Calculated properties

Mn7P4 (space group P-6m2); PBEsol+DMFT; largest paramagnetic-state d-shell local moment at long times 3.671 μ_B; maximum instantaneous local moment of a d shell 3.804 μ_B
BaS3 (space group P2_12_12), La_Ba defect (10-fold site), 1 in 8; r2SCAN; calculated E_LUMO − E_HOMO 0.000 eV
Mg3RuZn8 (space group P3m1), Cu_Mg defect (next to 1 Mg, 3 Ru and 12 Zn), 1 in 9; HSE06; substitutional energy 0.9 eV
Ta6Mo, (10-11) film, about 8 Å thick ({653} on the underlying cubic axes); HSE06; calculated energy gap 0.0 eV